Calculated properties

| Crystal | Case | Method | Remark | Result |
|---|---|---|---|---|
| isolated slab with 5 metal-atom layers built from bulk P21/c ZrO2 in the (-111) orientation | with 1 adsorbed HCl per face in a 44 Å² surface unit cell | r2SCAN+rVV10 | not checked against measurements | (d_1,2 − d_bulk)/d_bulk for cation planes numbered from the surface (mean over both sides of the slab) -0.6 %; (d_2,3 − d_bulk)/d_bulk for cation planes numbered from the surface (mean over both sides of the slab) 0.1 % |
| a free-standing (101) film of 8 cation layers cut from polar orthorhombic (Pca21) HfO2 | polar axis c, with 3 HF taken up on each face per 36 Å² cell | r2SCAN+rVV10 | not checked against measurements; it may have no barrier to the lower form; only metastable | interlayer relaxation between cation layers 1 and 2 relative to the bulk (numbered from the positive polar surface) -7.1 %; interlayer relaxation between cation layers 2 and 3 relative to the bulk (numbered from the positive polar surface) 1.0 %; interlayer relaxation between cation layers 3 and 4 relative to the bulk (numbered from the positive polar surface) 0.6 %; interlayer relaxation between cation layers 4 and 5 relative to the bulk (numbered from the positive polar surface) 2.4 %; interlayer relaxation between cation layers 5 and 6 relative to the bulk (numbered from the positive polar surface) 2.2 %; interlayer relaxation between cation layers 6 and 7 relative to the bulk (numbered from the positive polar surface) 4.2 % |
| free-standing Hf0.5Zr0.5O2 slab (parent phase: polar orthorhombic Pca21, orientation: (011), cation layers: 8) | polar axis c, Hf and Zr in alternate planes, with 1 × (O replaced by N on the positive face and H⁺ added on the negative face) per 37 Å² cell | r2SCAN+rVV10 | not checked against measurements | interlayer relaxation between cation layers 1 and 2 relative to the bulk (numbered from the positive polar surface) -27.8 %; interlayer relaxation between cation layers 2 and 3 relative to the bulk (numbered from the positive polar surface) 11.9 %; interlayer relaxation between cation layers 3 and 4 relative to the bulk (numbered from the positive polar surface) -3.4 %; interlayer relaxation between cation layers 4 and 5 relative to the bulk (numbered from the positive polar surface) 2.8 %; interlayer relaxation between cation layers 5 and 6 relative to the bulk (numbered from the positive polar surface) -2.3 %; interlayer relaxation between cation layers 6 and 7 relative to the bulk (numbered from the positive polar surface) 4.6 % |